Within LDA, tetragonal ordered Mg0.5Cd0.5PtIn (#115) (under biaxial strain of +1% in the (001) plane) is found to have a density of states within about 0.2 eV of the Fermi level of 0.412 states/eV per atom.
Sr2NCl (R-3m) was studied in DD-RSH-CAM, where its computed band gap equals 3.75 eV.
Measurements on NbSe2 (2H, P63/mmc) find a band gap of 0 eV (a metal, no gap). 1T-NbSe2 (#164) was studied in HSE06+D3(BJ), where its computed band gap equals 0.00 eV.
Within mBEEF, cubic CaNaRb2F6 (#225) (remark: doubtful: the average over energy may be far from the value at the Fermi level itself, and can even change the other way) is found to have a density of states within about 0.2 eV of the Fermi level of 2.175 states/eV per atom.
tetragonal TiZrSi (#139) was studied in r2SCAN, where its resistivity at 300 K equals 38.9 μΩ cm.
Within r2SCAN+SOC, rhombohedral ordered In0.6Ga0.4As0.2Sb0.8 (#160) is found to have a formation energy of -0.25 eV per atom.
orthorhombic SnAg2STe2 (#36) was studied in PET-OMat-S (machine-learned potential), where its bulk modulus equals 39 GPa.
Within r2SCAN0+SOC, orthorhombic HgSrBaAs2 (#36) (at the lattice parameters of BaSrHgP2) is found to have a computed smallest direct gap of 1.510 eV.